Computed values

MgGa2SnAs4 [I-42m], electrons by r2SCAN + spin-orbit coupling => maximum power factor per unit relaxation time (PF/τ) for Seebeck magnitudes ≥ 100 μV/K at 300 K 0.97 ×10¹⁰ W/(m K² s), maximum power factor per unit relaxation time (PF/τ) for Seebeck magnitudes ≥ 100 μV/K at 600 K 11 ×10¹⁰ W/(m K² s)
CdIn₂S₄ [Fd-3m], for T = 600 K by r2SCAN => wavenumber below which vibrational modes carry 50% of the heat current 30 1/cm, wavenumber below which vibrational modes carry 90% of the heat current 101 1/cm
Ba₂P₇Cl [P2₁/m], conduction-band electrons by HSE06 + spin-orbit coupling => peak τ-scaled power factor σS²/τ at 300 K 6.7 ×10¹⁰ W/(m K² s), peak τ-scaled power factor σS²/τ at 600 K 18 ×10¹⁰ W/(m K² s), peak τ-scaled power factor σS²/τ at 900 K 28 ×10¹⁰ W/(m K² s)
BaRh2O6 [P-31m] by r2SCAN (remark: without LO-TO splitting) => highest optical phonon frequency at Γ 663 1/cm